Calculated properties

Task: estimate the ωB97M(2)//PBE0-D3(BJ) result for the gas-phase reaction Al2H2(CH3)4 → 2 AlH(CH3)2 (remark: not checked against measurements).
Answer: dissociation enthalpy at 298 K 141.3 kJ/mol

Q: What does r2SCAN-D4//PBE0-D3(BJ) give for the gas-phase reaction [Zn(SMe)2]2 → 2 Zn(SMe)2 (remark: not checked against measurements)?
A: The dissociation enthalpy at 298 K is 137.8 kJ/mol.

Q: What does CCSD(T)//PBE0-D3(BJ) give for the gas-phase reaction [AlCl2(OMe)]2 → 2 AlCl2(OMe) (remark: not checked against measurements)?
A: The dissociation enthalpy at 298 K is 291.5 kJ/mol.

Task: estimate the ωB97M(2)//PBE0-D3(BJ) result for the gas-phase reaction [InBr]2 → 2 InBr.
Answer: dissociation enthalpy at 298 K 83.4 kJ/mol